Calculated properties

vdW-DF-cx run on NiPdPtCo in No. 47 finished: DOS within ~0.2 eV of EF = 1.433 states/eV per atom, average Fermi velocity = 2.652 10⁵ m/s, spin polarisation in the vicinity of the Fermi level = -70.30 %, largest on-site spin moment = 1.845 μ_B
DFT (LDA) run on AlBAs2 in No. 187 finished: volume per atom = 21.3 Å³/atom
WC run on Zr2HfSiO8 in No. 82 finished: CBM effective mass = 2.71 m_0
SevenNet-l3i5 (machine-learned potential) run on TaZrBaNaO6 in No. 216 finished: polycrystalline longitudinal sound velocity = 6.637 km/s, isotropic aggregate VS = 3.618 km/s, Debye temperature from elastic constants = 497.5 K
SevenNet-0 (machine-learned potential) run on CdRb2SeSO6 in No. 166 finished: volume per atom = 17.3 Å³/atom
rev-vdW-DF2 run on HfWS2Te2 in No. 187, -0.5% biaxial strain in the (0001) plane finished: a = 3.505 Å, length of lattice vector c = 13.12 Å, crystallographic density Dx = 8.111 g cm⁻³, mean NN distance = 2.648 Å, shortest Hf–neighbor distance in the first coordination shell = 2.561 Å, longest Hf–neighbour distance in the first coordination sphere = 2.561 Å
MACE-MPA-0 (machine-learned potential) run on LuSiGeNbO8 in No. 119 finished: K0 = 201 GPa
DFT (LDA) run on Al2ScLaO6 in No. 123 finished: volume per atom = 9.8 Å³/atom
PBE+U run on GdPrNi7P4 in Pmn21 finished: volume per atom = 13.8 Å³/atom
HSE06@PBE run on HfSTe, sheet, +0.75% biaxial strain in its plane finished: calculated minimum direct band gap = 1.450 eV
DFT-PBEsol run on TaScO4 in No. 15 finished: shortest interatomic distance involving Ta = 1.880 Å
DFT-PBEsol run on beta-Cr2N in P-31m, -0.75% biaxial strain in the (0001) plane finished: out-of-plane strain normal to (0001) = 0.856 %
SevenNet-0 (machine-learned potential) run on SnMnAu2 in No. 225 finished: volume per atom = 19.1 Å³/atom
DFT-PBEsol run on In2Ga2P3Sb in Amm2 finished: softest optical mode frequency at q = 0 (negative if unstable) = 20.51 cm⁻¹
GW (G0W0@PBE) run on rock-salt BaSe in No. 225, +2.4% biaxial strain in the (001) plane finished: calculated minimum direct band gap = 3.504 eV [measured: unstrained BaSe (NaCl type, Fm-3m): smallest direct gap = 3.66 eV (single crystal, 2 K, direct gap at X point)]
DFT-PBE run on HfS2, two-dimensional crystal, +2.25% biaxial strain in its plane finished: E_vac − E_CBM = 4.99 eV
DFT-PBE run on Li3NO4 in No. 62 finished: crystallographic density Dx = 2.256 g cm⁻³, mean NN distance = 1.581 Å, a = 10.19 Å, b = 6.033 Å, length of lattice vector c = 4.734 Å, average nearest-neighbor distance at the 4-coordinate N site = 1.392 Å
DFT-PBE run on Pb2GaY2As in No. 38, on the lattice of Y2GaSn2As finished: DOS within ~0.2 eV of EF = 0.388 states/eV per atom
PBE0 run on YScInN3 in P3m1 finished: calculated VBM–CBM gap = 2.97 eV
DFT-PBE run on cubic ReO3, -1% uniaxial strain along [001] (remark: without LO-TO splitting) finished: highest optical phonon frequency at Γ = 755 cm⁻¹
MACE-MPA-0+D3(BJ) (machine-learned potential) run on LuYSi2O7 in No. 5 finished: G_VRH = 63.53 GPa, Hill-averaged Young's modulus = 166.2 GPa
RPBE run on Sn3Zn in No. 194 (remark: doubtful: the k-mesh, or the interpolation on it, may be too coarse) finished: DOS within ~0.2 eV of EF = 0.455 states/eV per atom
PBE+U run on NaVSe2O8 in C2/m finished: largest on-site spin moment = 1.870 μ_B
DFT-PBE run on Ni6PtFe in No. 25, -1% biaxial strain in the (001) plane finished: DOS within ~0.2 eV of EF = 1.284 states/eV per atom, spin polarisation in the vicinity of the Fermi level = -71.92 %, largest on-site spin moment = 2.921 μ_B, energy difference ΔE with respect to the unstrained lattice = 2.311 meV per atom, average in-plane stress (σxx + σyy)/2 (tensile > 0) = -3.237 GPa